DFT results

MnNaSb(100) (P4/nmm), 10.8 Å film by LDA (remark: not the ground state) => work function 3.41 eV
α-Ti3C2Si by PBEsol => DOS near E_F (about ±0.4 eV) 0.304 states/eV per atom
PdWSi (Pnma) by PBE => DOS near E_F (about ±0.4 eV) 0.524 states/eV per atom
PbCa2SrO (P4/mmm) by PBE+D3(BJ) => ω_max(Γ) of the simulation cell 312.4 cm⁻¹
In2CdPdLi4 (R3m), Mg replacing Cd, 1 in 4 by PBE => length of lattice vector a 4.654 Å, unit-cell parameter c 22.94 Å, mean dopant-site bond length (CN = 14) 3.096 Å, ΔV/V (per-atom volumes) 0.238 %
In3AsSb2(10-10) (P-3m1), 10.6 Å film by r²SCAN (remark: doubtful) => DOS near E_F (about ±0.2 eV) 0.362 states/eV per atom
AlBN2, freestanding sheet by PBEsol => average in-plane Young's modulus of the sheet 147.1 N/m
delta-tungsten mononitride by SCAN (remark: doubtful: it includes the strain energy of another functional's geometry) => ΔH_f -0.04 eV atom⁻¹; vs expt.: formation enthalpy -24.5 kJ/mol, or -0.127 eV/atom (δ, WC-type, 298 K)
ZnCuSSe (P3m1) by PET-OMat-S (machine-learned potential) => C44 19.60 GPa, ν_VRH 0.355, polycrystalline longitudinal sound velocity 4.434 km/s, isotropic aggregate V_S 2.104 km/s, Θ_D (elastic) 257.6 K
hafnium ditelluride (P-3m1), freestanding sheet, 4 layers by LDA => DOS near E_F (about ±0.2 eV) 0.297 states/eV per atom
Pb5S3Se2 (C2/m), neutral vacant Pb site (site 2 of 3), 30-atom cell, from the pure elements by PBEsol => energy of formation 2.21 eV
BiInIr(110) (F-43m), 11.4 Å film by PBEsol => computed band-gap energy 0.00 eV
Ge2N2O (Cmc21) by SCAN => average electron effective mass 0.31 m₀
PdPtSbBi(11-20) (P3m1), 4.2 Å film by PBEsol => DOS near E_F (about ±0.2 eV) 0.476 states/eV per atom
α-quartz SiO2 (P3121) by PBE (remark: doubtful: it includes the strain energy of another functional's geometry) => ΔH_f -2.80 eV atom⁻¹; vs expt.: formation enthalpy -3.147 eV/atom (low quartz (α-quartz), 298 K)
CuAl(11-20) (P-6m2), 5.5 Å film by LDA (remark: doubtful: it includes the strain energy of another functional's geometry) => specific surface energy 1.34 J/m²
B2CTe (R3m) by LDA => DOS near E_F (about ±0.4 eV) 0.202 states/eV per atom
2H-niobium diselenide (P6_3/mmc), freestanding sheet, 1 layer by r2SCAN+D3(BJ) => ⟨d_NN⟩ 2.601 Å, separation of the outermost nuclei along the surface normal 3.325 Å, length of lattice vector a 3.465 Å
Al2InN3(110) (Cmc2_1), 4.9 Å film by PBE0@PBE => computed band-gap energy 2.80 eV
AlCuPt(010) (Ima2), 9.8 Å film by PBE => DOS near E_F (about ±0.2 eV) 0.297 states/eV per atom
GaAlSb2 (P-4m2) by PET-OMat-S (machine-learned potential) => Θ_D (elastic) 267.9 K
Ag2Au(10-11) (P-3m1), 7.2 Å film by PBE => specific surface energy 0.73 J/m²
NiPdMn2(110) (P4/mmm), 4.1 Å film by PBEsol => work function 4.53 eV
wolframite-type scandium tantalate, Ca replacing Sc, 1 in 4 by PET-OMat-S (machine-learned potential) => energy of substitution 3.41 eV